Calculated properties

crystal & space group & theory & result \\
\hline
InRh4S8 & F-43m & r2SCAN meta-GGA & E_F-referenced center of mass of the occupied S 3p partial DOS -3.31 eV \\
RbAg2HfBr8 & P-1 & r2SCAN+rVV10 & E_F-referenced center of mass of the occupied Br 4p partial DOS -2.39 eV \\
Ga3Bi & P6_3/mmc & r2SCAN meta-GGA & E_F-referenced center of mass of the occupied Bi 6p partial DOS -2.79 eV \\
Y6SnSe5 & C2/m & r2SCAN+rVV10 & E_F-referenced center of mass of the occupied Se 4p partial DOS -5.14 eV \\
Y3ScGe2C & Immm & r2SCAN meta-GGA & E_F-referenced center of mass of the occupied Ge 4p partial DOS -2.06 eV; C 2p PDOS per atom integrated over occupied states 3.4; E_F-referenced center of mass of the occupied C 2p partial DOS -2.57 eV \\
La4Bi2AsP & P2/m & r2SCAN+rVV10 & E_F-referenced center of mass of the occupied P 3p partial DOS -2.06 eV \\
Y8Ge3PSe4 & R-3m & r2SCAN meta-GGA & E_F-referenced center of mass of the occupied P 3p partial DOS -3.05 eV; Se 4p PDOS per atom integrated over occupied states 4.7; E_F-referenced center of mass of the occupied Se 4p partial DOS -4.39 eV \\
La3P2S & P-3m1 & r2SCAN+rVV10 & E_F-referenced center of mass of the occupied S 3p partial DOS -4.36 eV \\